DFT results

Crystal, Space group, System, Method, Result
Ca₂CuF₈, "C2/m, monoclinic", +2% (010) biaxial strain, DFT-r2SCAN, highest spin moment of any atom 0.607 μB; total energy per atom referenced to zero strain 4.816 meV/atom; mean in-plane normal stress in the tension-positive convention 3.420 GPa
Zr₂TiPt₄Si₄, "Immm, orthorhombic", under uniaxial strain of -1.2% in the [010] direction, MACE-MPA-0 (machine-learned potential), volume 16.2 Å³ per atom